amorphous InGaZnO4 of low density (4.75 g/cm³), O atom (neighbours Ga at 1.88 Å (which has 4 O), Ga at 1.91 Å (4 O), In at 2.29 Å (5 O); 2.28 Å from the defect) at an O vacancy (charge +2; the missing O was bonded to 2 In and 1 Ga; nearest metals In at 1.9 Å, In at 2.5 Å, Ga at 2.7 Å, Ga at 3.4 Å and In at 3.8 Å) by DFT (r2SCAN) (remark: not checked against measurements; a learned potential made the glass; without the cell's charged background, about 0.2 eV higher per unit of positive charge; with the core hole its sign may differ) -> initial-state O 1s core-level binding energy shift relative to the O average in the defect-free film 0.76 eV, defect-induced initial-state shift in the O 1s binding energy of the same atom 0.59 eV